{"compound": "AlCuTi", "space_group": "P-6m2, no. 187", "method": "DFT-r2SCAN", "unit cell dimension a [Å]": 4.186, "c [Å]": 2.895}
{"compound": "SnPb3Se4", "space_group": "C2/m, no. 12", "method": "DFT-r2SCAN", "unit cell dimension a [Å]": 14.40, "lattice constant b [Å]": 4.341, "c [Å]": 7.522, "ρ [g cm⁻³]": 7.577, "nearest-neighbor distance averaged over all atoms [Å]": 3.046, "lattice angle β of the conventional cell [°]": 100.0}